Simulation summary

r2SCAN gives Sc2Si (scandium silicide) [No. 62] a shear modulus of 50 GPa and a Young's modulus of 125 GPa.
r2SCAN gives Ni6ZnSn intermetallic [No. 225] a shear modulus of 85 GPa and a Young's modulus of 221 GPa.
r2SCAN gives KSbP2S6 [No. 4] a shear modulus of 9 GPa and a Young's modulus of 22 GPa.
r2SCAN gives BaSr2Zn4 intermetallic [No. 71] a shear modulus of 8 GPa and a Young's modulus of 22 GPa.
r2SCAN gives ZrSnSe4 [P2/m] a shear modulus of 13 GPa and a Young's modulus of 33 GPa.
r2SCAN predicts that HoBiO3 (holmium bismuth oxide) [No. 161] has a shear modulus of 28 GPa and a Young's modulus of 71 GPa.
r2SCAN predicts that La3CS2 [No. 12] has a shear modulus of 49 GPa and a Young's modulus of 124 GPa.
r2SCAN gives Ba5Rh6O18 (barium rhodium oxide) [No. 204] a shear modulus of 53 GPa and a Young's modulus of 137 GPa.
r2SCAN gives Fe3Pt4Cu intermetallic [No. 123] a shear modulus of 86 GPa and a Young's modulus of 229 GPa.
r2SCAN predicts that Ca4Au5Ge3 (calcium gold germanide) [No. 8] has a shear modulus of 34 GPa and a Young's modulus of 88 GPa.
r²SCAN+rVV10 predicts that In2TeSe4 [No. 12] has a shear modulus of 13 GPa and a Young's modulus of 33 GPa.
r²SCAN+rVV10 predicts that CaAl2O4 (calcium aluminum oxide) [No. 11] has a shear modulus of 102 GPa and a Young's modulus of 256 GPa.